Cu14InGa [P4/mmm, tetragonal], neutral In_Cu (site 1 of 5), vs. pure elements, 32 atoms/cell
functional: r²SCAN
E_form: 0.19 eV

Y2AgZn4Al3 [P-4m2, tetragonal], neutral V_Zn (site 3 of 3), vs. pure elements, 30 atoms/cell
functional: HSE06
remark: doubtful: it includes the strain energy of another functional's geometry
E_form: 0.79 eV